Calculated properties

H-passivated Si(100)-2×1 surface made up of H–Si–Si–H dimers, band of the Mo-O stretch of O bonded to Mo (one mode per cell) at the reacting site after the step Si-H* + MoOCl4 → Si-MoOCl3* + HCl, 1.2 nm² surface cell; PBEsol (remark: the product may have lower forms); harmonic wavenumber 1001 cm-1
WN (Pm-3m, No. 221), Mg impurity, Δμ_i ≤ 0 and vacancy E_f ≥ 0 as the only bounds on the rich limits, no limits from other compounds; optB86b-vdW on r2SCAN geometries (remark: not checked against measurements; this route is in doubt); equilibrium activation energy of diffusion as an interstitial, from its most stable site (W-rich) 7.50 eV; equilibrium activation energy of diffusion as an interstitial, from its most stable site (N-rich) 7.50 eV
Ge(100)-(2×1), with one H on each dimer atom, band of the bend of GeH bonded to three Ge (4 modes per cell) at the reacting site before the step Ge-H* + HfCl4 → Ge-HfCl3* + HCl, 1.3 nm² cell; r2SCAN+rVV10 (remark: not checked against measurements); infrared intensity (per cell, field normal to the surface) 0.6 km/mol
inward diffusion of S at the Ru(10-11) surface, 1.5 S atoms/nm², from its most stable site on the surface to that 2.15 to 4.3 Å deep; BEEF-vdW on rescaled rev-vdW-DF2 geometries (remark: not checked against measurements; the saddle leads to a state with a displaced host atom); overall barrier (without zero-point energy) 5.71 eV
SiCl3N(CH3)2(ads) → N(CH3)2(ads) + SiCl3(ads) on ZrSi2(021) (Si termination, axis order c < a < b); r2SCAN+rVV10//rev-vdW-DF2 (remark: the same calculation in rev-vdW-DF2 missed its lab check; a lower path, on which other bonds change too, may exist; only an estimate, as no saddle converged); activation barrier from the adsorbed reactant 1.50 eV; energy of the transition state relative to the gas-phase reactant 0.80 eV
vacant N site with F introduced at the defect near the boundary between Si2N2O and (001)-oriented Si, in the silicon, 0.2 Å away from interface 1; HISS (remark: one site in one model; a metastable level in HSE06; the same calculation in HSE06 missed its lab check); transition level above valence band of Si (+2/+1) 0.23 eV; transition level above valence band of Si (+1/0) 0.19 eV
CH3CH2OH* dissociation into CH3CHOH* + H* on the Rh(111) surface at an acac coverage of 1.9 nm⁻², 1.57 nm² cell, acac: acetylacetonate; harmonic transition-state theory on optB88-vdW//rev-vdW-DF2 (remark: the same calculation in rev-vdW-DF2 missed its lab check on clean surfaces' barriers); log10 of the forward rate constant in s⁻¹ (200 °C) 3.9; log10 of the forward rate constant in s⁻¹ (300 °C) 5.5; log10 of the forward rate constant in s⁻¹ (400 °C) 6.5; log10 of the backward rate constant in s⁻¹ (300 °C, per site at unit coverages) 7.8
oxidation of the Ge–Si bond in SiGe (modeled as a GeH(OH)2-SiH3 cluster) by H2O2 together with F⁻ in aqueous solution, multi-step oxidation pathway, 3 extra explicit waters, 1 mol L⁻¹ pre-associated etchant; ωB97M-V/SMD//B3LYP-D4 (remark: this method missed its lab check; no saddle was found, so a constrained structure stands in for it); electronic energy of the second transition state relative to the separated reactants (Ge-Si breaks) -27.8 kJ/mol; electronic energy of the third transition state relative to the separated reactants (Si-O forms and H transfer) -30.0 kJ/mol; electronic energy of the fourth transition state relative to the separated reactants (Si-F breaks and H transfer) -14.1 kJ/mol
the second transition state in the aqueous cleavage of the In-O bond of InF2(H2O)-OIn(OH)2(H2O) (a cluster model of In2O3) by H3PO4, 3 further explicit waters, etchant at 1 mol/L, a path on which the metal first binds the new group; at this point: In-O breaks and H transfer; B3LYP-D4/C-PCM; In-O distance (bond to the leaving group) 2.405 Å; magnitude of the imaginary frequency 633 cm-1
MgO, interstitial sulfur (S(i)) diffusion, path: the lowest for long-range travel within one plane, charge +2; HSE06 (remark: a rival form or path lies close; not checked against measurements); lowest principal value of the saddle's elastic dipole less the ground state's orientation average (positive if it expands the crystal) -17.5 eV; middle principal value of the saddle's elastic dipole less the ground state's orientation average (positive if it expands the crystal) -1.0 eV; highest principal value of the saddle's elastic dipole less the ground state's orientation average (positive if it expands the crystal) 10.1 eV
an N vacancy near the interface of Si3N4 on the polar faces of GaN, 1.5 Å into the amorphous Si3N4 from interface 1, the Ga face, (0001), of GaN against Si3N4; TASK (remark: one site in one model; the defect moves or rebonds away from this site; the same calculation in HSE06 missed its lab check); transition level above valence band of GaN (+1/-1) 1.70 eV
orthorhombic PbZrO3, K(Zr) center, μ_i = μ_i(pure element) for every species; rev-vdW-DF2 with HSE06 band edges (remark: not converged with the cell's size; not checked against measurements); formation energy with Fermi level in mid gap 7.01 eV; most stable charge with Fermi level in mid gap -3 e
(111)-oriented bixbyite In2O3 with a bare surface, C atom (bonded to H and 2 C; one of 3 alike) of intact adsorbed pyridine, adsorbate coverage of 0.56 per nm²; HSE06 ΔSCF on r2SCAN+rVV10 geometries (remark: not checked against measurements); core-level C 1s binding-energy shift (relative to C bonded to H and 2 C in gaseous pyridine, a mean over 3 such atoms) 0.08 eV
the transition state of the gas-phase protolysis MoH2(EtCp)2 + HI → MoH2(EtCp)I + EtCpH, singlet path; EtCpH: 1-ethylcyclopentadiene; ωB97X-D3(BJ); magnitude of the imaginary frequency 259 cm-1; total Hirshfeld charge on the first reactant's atoms -0.12 e
O_i in the interfacial region of SiO2 on Si(111), 9.0 Å into the Si from interface 2, bonded to 2 Si at charge 0, Fermi level at the VBM of Si, against O2 molecules; HSE06 (remark: one site in one model; not checked against measurements); formation energy (charge 0) -2.64 eV
the aqueous cleavage of the Ge-Ge bond of GeH2(OH)-GeH3 (a cluster model of germanium) by OH⁻ with N(CH3)4⁺, 3 further explicit waters, etchant at 1 mol/L, its parts already together, associative path; r2SCAN-D4/SMD//B3LYP-D4 (remark: this method missed its lab check; ωB97M-V's barriers for Ge and SiGe are far above those from measured etch rates); Gibbs energy barrier at 25 °C (largest rise from the reactants or any minimum reached first) 64.4 kJ/mol; log10 of the Eyring rate per bond in s⁻¹ (25 °C, 1 mol/L of preassociated etchant) 1.5